DFT results

adsorbed N(CH3)3 on Ru(0001) | rev-vdW-DF2 (remark: this method missed its lab check on binding energies) | Gibbs adsorption energy within the harmonic approximation at 200 °C and 10 Pa -0.02 eV | Gibbs adsorption energy within the harmonic approximation at 300 °C and 10 Pa 0.24 eV | Gibbs adsorption energy within the harmonic approximation at 400 °C and 10 Pa 0.49 eV